DFT results

compound & case & method & remark & conduction band offset between the metal Fermi level and the oxide, E_CBM − E_F [eV] \\
\hline
amorphous Al2O3 film with Mo(110) top and bottom electrodes & interface 2 & r²SCAN & one small model of the interface; the same calculation in HSE06 failed its lab check & 1.39 \\
a stack of amorphous Al2O3 between Ru(0001) electrodes & interface 2 & r²SCAN & one small model of the interface; the same calculation in HSE06 failed its lab check & 1.63 \\
stack of monoclinic HfO2(010) between TiN(001) electrodes with 3.7 more O per nm² & interface 1 & r²SCAN & one small model of the interface; the same calculation in HSE06 failed its lab check & 1.71 \\